According to hybrid DFT (HSE06), an O-site vacancy adjacent to a B-for-Si substitution in hafnon (HfSiO4) (charge 0, spin 1/2, about Cs symmetry, nucleus: B with 3 O at 1.39 Å, part of the defect, 4.13 Å from the atom with the most spin) (remark: in a test radical the isotropic part was over 25% off the all-electron value) has a principal ¹¹B hyperfine value (smallest in size) of 1.45 MHz, a principal ¹¹B hyperfine value (middle in size) of -1.86 MHz, a principal ¹¹B hyperfine value (largest in size) of -2.73 MHz and a core-polarization part of the isotropic ¹¹B hyperfine coupling of -0.61 MHz.
At the DFT (PBEsol) level, Mn substituted for Mo at the coincidence heterointerface between (110)-oriented tetragonal MoSi2 and (0001)-oriented β-Si3N4 (1 solute per 0.53 nm², 3:1 surface unit cell match, twist angle 29.9°, Si3N4 strain 3.1% and 2.8%) (remark: the same calculation in r2SCAN missed its lab check; an idealized interface, with no sites tried inside the Si3N4; the fracture surfaces are metastable) shows a Rice-Wang change in the work of separation per solute atom (negative if embrittling) (solute on the MoSi2 fracture surface) of 0.96 eV.
According to TASK on r²SCAN geometries, InAlP2, P-4m2 phase, with 3.12% of P replaced by Te (6.8 × 10^20 cm^-3) (ordered-alloy model without spin-orbit coupling, periodic arrangement of neutral dopant atoms, undoped bulk r2SCAN cell dimensions) (remark: the same calculation in HSE06 missed its lab check; the sampled k-points may miss some valleys) has a Fermi level above the valence band edge of 2.686 eV, an optical effective mass of the electrons of 0.450 m_e and a unscreened plasma energy of 1.44 eV.
At the RPBE//r²SCAN+rVV10 level, the reaction Ti* + 2 In(CH3)3(g) → [2 In in Ti's place, with 2 CH3 adsorbed]* + Ti(CH3)4(g) at a top Ti atom (originally bonded to 5 O) on clean rutile TiO2(110) surface (periodic surface cell, 1.15 nm² in area) (remark: not checked against measurements; a state may be metastable; sensitive to the slab's thickness; the new atom lies far from the old one's site) shows a reaction energy of the conversion of 2.78 eV.
According to r²SCAN on r²SCAN+rVV10 geometries, a surface O atom (bonded to Ga and In, and to Ti of the adsorbate; 0.4 Å below the adsorbate-free surface's top heavy atom) beside the adsorbed product of the step O-Ti(NMe2)3* + H2O → O-Ti(NMe2)2(OH)* + HNMe2 (earlier: Ti(NMe2)4 binds at O-H and loses NMe2 as HNMe2) on InGaZnO4 (amorphous, 6.9 surface OH per nm²) (areal coverage of 0.86 per square nanometer) (remark: one small patch, and a learned potential made the glass; the surface is metastable, as it has a lower form; the product may have lower forms) has a Bader charge of O (ground state) of -1.25 e and a Bader charge of O (with the core hole, counting its charge) of -0.78 e.
According to rev-vdW-DF2, the band of the torsion of CH3 bonded to N (mixed with the skeletal bend at Ga bonded to four N; motion of the slab's own bonds; one mode per cell) at the reacting site after the step SiMe3(NMe2) → SiMe3* + NMe2* on bare (10-10) surface of GaN (computational cell 1.0 nm² in area) (remark: not checked against measurements; the product may have lower forms; less sure, as it couples to atoms that were held) has an infrared intensity (per cell, field normal to the surface) of 0.5 km/mol.
At the binary-encounter-Bethe (BEB) theory on Hartree-Fock orbitals with an ωB97M-V threshold level, gaseous B(vinyl)3 (name: trivinylborane) (remark: this method missed its lab check) shows a peak total electron-impact ionization cross section of 16.2 Å².
According to hybrid DFT (HSE06), wurtzite GaN with Nd on 33.3% of the cation sites (stress-free, one quasi-random Ga32Nd16N48 cell, single domain) (remark: the same calculation in r2SCAN+rVV10 missed its lab check) has a piezoelectric constant d33 of 11.9 pm/V, a piezoelectric constant d31 of -6.4 pm/V, a piezoelectric constant d15 of -8.6 pm/V and a piezoelectric constant d33,f of a clamped film (along c) of 5.74 pm/V.
According to PBEsol on HSE06 geometries, a La-for-Zr substitution in ZrHfO4 in #7 (polar orthorhombic phase, Hf and Zr in alternate (001) planes, charge +1, spin 1, about C1 symmetry, nucleus: Zr with 7 O at 2.02 to 2.28 Å, 7.23 Å from the atom with the most spin) (remark: a lower, rearranged state exists; the defect's images may have set the spin's place; the isotropic part lacks core polarization) has an axial ⁹¹Zr hyperfine coupling b (A∥ = a + 2b) of -0.46 MHz.
At the PBE0-D3(BJ)/SMD//B3LYP-D4 level, the aqueous cleavage of the Si-O bond of Si(OSiH3)3-OH (a cluster model of SiO2) by OH⁻ with N(CH3)4⁺ (extra explicit H2O: 3, etchant: 1 mol/L, preassociated, mechanism: associative) (remark: this method missed its lab check; the change with temperature is unreliable) shows a log10 of the Eyring rate per bond in s⁻¹ (80 °C, 1 mol/L of preassociated etchant) of 2.1.
At the hybrid DFT (HSE06) level, an O vacancy with added H near the interface of amorphous ZrO2 on amorphous Al2O3 (1.8 Å into the amorphous ZrO2 from interface 1) (remark: one site in one model; a lower structure may be missing; the passivant doesn't stay bonded at the defect; its depth differs with its charge; not checked against measurements) shows a binding energy (positive if bound) relative to interstitial H 5.8 Å into the amorphous ZrO2 (Fermi level at the VBM of amorphous ZrO2) of -1.20 eV and a binding energy (positive if bound) relative to interstitial H 5.8 Å into the amorphous ZrO2 (Fermi level at mid-gap of amorphous ZrO2) of -1.20 eV.
According to DFT (r2SCAN), Ir diffusing interstitially in Nb in #229 (remark: this method missed its lab check) has an energy of the highest saddle above the substitutional guest of 3.71 eV.